Calculated properties

Within GGA-PBEsol, the (001) surface plane of PdTe2 (palladium telluride) (Pa-3, no. 205) (10.2 Å film) is found to have an E_vac − EF of 4.62 eV.
Within GGA-PBEsol, PtNiGeSi(110) surface (Pmm2, no. 25) (4.7 Å film) is found to have an E_vac − EF of 4.88 eV.
Within revPBE, intermetallic W6Mo(110) surface (C2/m, no. 12) (13.0 Å film) is found to have an E_vac − EF of 4.11 eV.
A (001) slab of intermetallic TiAl2 (about 12 Å thick) was studied in GGA-PBE, where its E_vac − EF equals 4.36 eV.
Within PW91, a two-dimensional crystal of TaNbS4 (tantalum niobium sulfide) (Cm, no. 8) (2 layers) is found to have an E_vac − EF of 6.18 eV.
hcp Cu(0001) surface (16.6 Å film) was studied in DFT-LDA, where its E_vac − EF equals 5.21 eV. Measurements on Cu (Fm-3m) find a work function of 4.7 eV (photoelectric).
Ag(001) surface (10.1 Å film) was studied in rev-vdW-DF2, where its E_vac − EF equals 4.49 eV. In the lab, the (001) surface of Ag (Fm-3m) shows a work function of 4.64 eV (fcc, single crystal, (001) face).
A (0001) slab of VSi2 (vanadium silicide) (about 8 Å thick, with W for the outermost V) was studied in PW91, where its E_vac − EF equals 4.38 eV.
Within GGA-PBEsol, the (11-20) surface of AlB2-type VB2 (P6/mmm) (4.5 Å film) is found to have an E_vac − EF of 5.45 eV. In experiments on VB2 (P6/mmm), the work function is 3.95 eV (Richardson work function, thermionic emission).
Within GGA-PBE, the (110) surface plane of Ta2VC3 (tantalum vanadium carbide) (I4/mmm, no. 139) (8.7 Å film) is found to have an E_vac − EF of 3.70 eV.
Within DFT-LDA, fcc Ru(111) surface (8.8 Å film) is found to have an E_vac − EF of 5.30 eV. Measurements on Ru (hexagonal close packed, P63/mmc) find a work function of 4.71 eV.
The (100) surface of Zr5C2N3 (C2/m) (7.3 Å film) was studied in GGA-PBEsol, where its E_vac − EF equals 2.71 eV.
Within r²SCAN, intermetallic Ta2WMo2(010) surface (Fmmm, no. 69) (4.6 Å film) is found to have an E_vac − EF of 4.61 eV.
Within GGA-PBE, the (11-20) surface of delta′-NbN (P63/mmc) (7.5 Å film) is found to have an E_vac − EF of 3.91 eV. When NbN (phase not stated) is measured, the work function is 3.92 eV.
Within GGA-PBE, the (010) surface of MoW5 (Cmmm) (20.2 Å film) is found to have an E_vac − EF of 4.84 eV.
intermetallic SrGa2Al2(010) surface (Imm2, no. 44) (4.5 Å film) was studied in GGA-PBE, where its E_vac − EF equals 3.41 eV.
The (010) surface of WMoC (Pna21) (9.1 Å film) was studied in r²SCAN, where its E_vac − EF equals 4.27 eV.
The (10-10) surface of TiPdGe (P-62m) (7.6 Å film) was studied in r²SCAN, where its E_vac − EF equals 4.34 eV.
Within r²SCAN+rVV10, HfZr2CN2(001) surface (Immm, no. 71) (14.7 Å film) is found to have an E_vac − EF of 2.45 eV.
Within GGA-PBEsol, Sb_Sn in a sheet of ZrSnSe4 (zirconium tin selenide) (1 in 6) is found to have an E_vac − EF of 5.88 eV.
Within GGA-PBEsol, the (100) surface plane of Co2HfSi2 (cobalt hafnium silicide) (I4/mmm, no. 139) (3.7 Å film) is found to have an E_vac − EF of 4.77 eV.
Within DFT-LDA, the (10-10) surface plane of CuSe (copper selenide) (P63/mmc, no. 194) (10.1 Å film) is found to have an E_vac − EF of 5.70 eV.
Within r²SCAN, the (001) surface plane of Ti3O5 (titanium oxide) (Cmcm, no. 63) (14.9 Å film) (remark: doubtful) is found to have an E_vac − EF of 3.06 eV.
Within optB86b-vdW, a sheet of Hf2TiSe6 (R-3) (2 layers) is found to have an E_vac − EF of 5.42 eV.